| Crystal | Symmetry | System | Method | Result |
|---|---|---|---|---|
| Mo4Nb5 (10-10) surface | P-3m1, trigonal | film thickness 7.8 Å | PET-MAD-S 1.6 (machine-learned potential) | γ_surf 2.86 J m⁻² |
| Ba4Au3Zn | Pmm2 | Ga substituting for Zn, 1 in 4 | PBEsol | substitutional energy -0.36 eV |